Simulation summary

According to hybrid DFT (HSE06), CdHg$_2$Zn$_2$S$_5$ [R3m, rhombohedral] (in the unit cell of MgHg$_2$Zn$_2$S$_5$) has a theoretical energy gap of 1.56 eV.